Simulation summary

Calculations on RbHgScCl6 in P-31c with r2SCAN+rVV10 yield a field gradient Vzz (Hg) of 1.95 ×10²¹ V/m² and a field gradient's asymmetry (Hg) of 0.00.
Calculations on AgHgC2O6 in C2/c with r²SCAN yield a field gradient Vzz (C) of 3.20 ×10²¹ V/m².
With r²SCAN, we obtain for PtMgSr2 in Cmcm a field gradient Vzz (Pt) of 8.17 ×10²¹ V/m² and a field gradient's asymmetry (Pt) of 0.29.
With r²SCAN, we obtain for AuNa3S2 in R-3c a field gradient Vzz (Au) of -61.2 ×10²¹ V/m² and a field gradient's asymmetry (Au) of 0.00.
Calculations on La3AsPO in P2_1/m with r2SCAN+rVV10 yield a field gradient Vzz (As) of 4.06 ×10²¹ V/m², a field gradient's asymmetry (As) of 0.08, a quadrupole coupling size (As) of 30.6 MHz, a highest NQR line (As) of 15.3 MHz, a field gradient Vzz (P) of 1.21 ×10²¹ V/m² and a field gradient's asymmetry (P) of 0.68.
With r²SCAN, we obtain for Au4Ag2Pt in C2/m a field gradient Vzz (Pt) of 2.81 ×10²¹ V/m² and a field gradient's asymmetry (Pt) of 0.20.
With r²SCAN, we obtain for Ga5Au2Ba in C2/m a field gradient Vzz (Au) of 8.07 ×10²¹ V/m² and a field gradient's asymmetry (Au) of 0.06.
Calculations on HgBaK2F6 in P2_1/c with r²SCAN yield a field gradient Vzz (Hg) of 6.83 ×10²¹ V/m², a field gradient's asymmetry (Hg) of 0.24, a quadrupole coupling size (Hg) of 63.9 MHz and a highest NQR line (Hg) of 32.3 MHz.
With r²SCAN, we obtain for CaFeIrP2 in I-4m2 a field gradient Vzz (Ir) of 7.54 ×10²¹ V/m², a field gradient's asymmetry (Ir) of 0.01, a quadrupole coupling size (Ir) of 149 MHz and a highest NQR line (Ir) of 74.4 MHz.
Calculations on Sn3PtY in I4mm with r²SCAN yield a field gradient Vzz (Pt) of -9.27 ×10²¹ V/m² and a field gradient's asymmetry (Pt) of 0.00.
Calculations on AgNi2Ba8 in C2/m with r²SCAN yield a field gradient Vzz (Ni) of -3.63 ×10²¹ V/m², a field gradient's asymmetry (Ni) of 0.21, a quadrupole coupling size (Ni) of 14.2 MHz, a highest NQR line (Ni) of 7.17 MHz, a field gradient Vzz (Ag) of 3.88 ×10²¹ V/m² and a field gradient's asymmetry (Ag) of 0.92.
Calculations on Al3AuIr2Hf3 in P-62m with r²SCAN yield a field gradient Vzz (Hf) of 19.3 ×10²¹ V/m², a field gradient's asymmetry (Hf) of 0.14, a quadrupole coupling size (Hf) of 1573 MHz, a highest NQR line (Hf) of 336 MHz, a field gradient Vzz (Ir) of 44.3 ×10²¹ V/m² and a field gradient's asymmetry (Ir) of 0.00.
Calculations on OsRb2Cs3O6 in C2/m with r²SCAN yield a field gradient Vzz (Os) of 17.2 ×10²¹ V/m² and a field gradient's asymmetry (Os) of 0.27.
Calculations on IrBaO2 in Cmcm with r²SCAN yield a field gradient Vzz (Ir) of 10.4 ×10²¹ V/m² and a field gradient's asymmetry (Ir) of 0.72.
With r²SCAN, we obtain for IrGaCaO6 in P-31c a field gradient Vzz (Ir) of 9.17 ×10²¹ V/m², a field gradient's asymmetry (Ir) of 0.55, a quadrupole coupling size (Ir) of 181 MHz and a highest NQR line (Ir) of 94.9 MHz.
Calculations on Ca3Au2Zn2P4 in P-3m1 with r²SCAN yield a field gradient Vzz (Au) of 57.3 ×10²¹ V/m², a field gradient's asymmetry (Au) of 0.00, a quadrupole coupling size (Au) of 757 MHz and a highest NQR line (Au) of 379 MHz.
With r²SCAN, we obtain for SnCo2Sc5 in I4/mcm a field gradient Vzz (Co) of 3.78 ×10²¹ V/m², a field gradient's asymmetry (Co) of 0.62, a quadrupole coupling size (Co) of 38.4 MHz, a highest NQR line (Co) of 7.89 MHz, a field gradient Vzz (Sn) of 5.67 ×10²¹ V/m² and a field gradient's asymmetry (Sn) of 0.11.
Calculations on MnIr3 in P63/mmc with r²SCAN yield a field gradient Vzz (Mn) of 0.50 ×10²¹ V/m², a field gradient's asymmetry (Mn) of 0.80, a field gradient Vzz (Ir) of -4.30 ×10²¹ V/m² and a field gradient's asymmetry (Ir) of 0.46.
With r²SCAN, we obtain for PtIr4 in I4/m a field gradient Vzz (Ir) of -1.26 ×10²¹ V/m², a field gradient's asymmetry (Ir) of 0.25, a quadrupole coupling size (Ir) of 24.9 MHz, a highest NQR line (Ir) of 12.6 MHz, a field gradient Vzz (Pt) of -0.65 ×10²¹ V/m² and a field gradient's asymmetry (Pt) of 0.00.
With r²SCAN, we obtain for YPtSn2 in Cmcm a field gradient Vzz (Pt) of 5.96 ×10²¹ V/m² and a field gradient's asymmetry (Pt) of 0.87.
With r²SCAN, we obtain for IrCr2B2 in Immm a field gradient Vzz (Ir) of -17.1 ×10²¹ V/m² and a field gradient's asymmetry (Ir) of 0.72.
Calculations on PtPd3Y2Si4 in P-4m2 with r²SCAN yield a field gradient Vzz (Pt) of -9.70 ×10²¹ V/m² and a field gradient's asymmetry (Pt) of 0.00.
With r²SCAN, we obtain for Au4La3Sr in P4/mmm a field gradient Vzz (Au) of 3.41 ×10²¹ V/m², a field gradient's asymmetry (Au) of 0.59, a quadrupole coupling size (Au) of 45.1 MHz and a highest NQR line (Au) of 23.8 MHz.
Calculations on Zn4Au2Ni in I4/mmm with r²SCAN yield a field gradient Vzz (Au) of -5.65 ×10²¹ V/m² and a field gradient's asymmetry (Au) of 0.00.
With r²SCAN, we obtain for Au2YBa in P4/mmm a field gradient Vzz (Au) of -7.06 ×10²¹ V/m², a field gradient's asymmetry (Au) of 0.00, a quadrupole coupling size (Au) of 93.4 MHz and a highest NQR line (Au) of 46.7 MHz.
Calculations on CrRh4Pt4 in I4/mmm with r²SCAN yield a field gradient Vzz (Rh) of 0.86 ×10²¹ V/m².
Calculations on V3WIr4 in Pmmm with r²SCAN yield a field gradient Vzz (W) of 1.85 ×10²¹ V/m² and a field gradient's asymmetry (W) of 0.22.
Calculations on Cu4Au2Zn in I4/mmm with r²SCAN yield a field gradient Vzz (Au) of 16.4 ×10²¹ V/m² and a field gradient's asymmetry (Au) of 0.41.
Calculations on Cs2HgCl in Cmcm with r2SCAN+rVV10 yield a field gradient Vzz (Hg) of 16.8 ×10²¹ V/m², a field gradient's asymmetry (Hg) of 0.56, a quadrupole coupling size (Hg) of 158 MHz and a highest NQR line (Hg) of 82.8 MHz.
Calculations on Fe2Rb2I7 in Cm with r2SCAN+U+rVV10 yield a field gradient Vzz (Rb) of 1.91 ×10²¹ V/m² and a field gradient's asymmetry (Rb) of 0.75.
Calculations on HfRhIr2 in P4/mmm with r²SCAN yield a field gradient Vzz (Hf) of -4.22 ×10²¹ V/m², a quadrupole coupling size (Hf) of 343 MHz and a highest NQR line (Hf) of 73.6 MHz.
Calculations on SnTiAu2 in P4/mmm with r²SCAN yield a field gradient Vzz (Au) of 6.05 ×10²¹ V/m², a field gradient's asymmetry (Au) of 0.65, a quadrupole coupling size (Au) of 80.1 MHz and a highest NQR line (Au) of 42.8 MHz.